DFT results

| Crystal | System | Method | Remark | Common logarithm of the rate coefficient for the reverse process (per second) at 250 °C | log10 γ (γ = reaction probability per collision) at 250 °C |
|---|---|---|---|---|---|
| bare W(110) | reaction C8H17S* + H2O → OctSH + OH* at a full inhibitor layer of 1-octanethiol (bound by OctSH → C8H17S* + ½ H2; 6.1 per nm²), 1.48 nm² cell, gas at 10 Pa | transition-state theory on rev-vdW-DF2//r²SCAN+rVV10 | r2SCAN+rVV10 missed its lab check on layers' densities and losses; a higher saddle may lie on the way | 11.2 | -16.7 |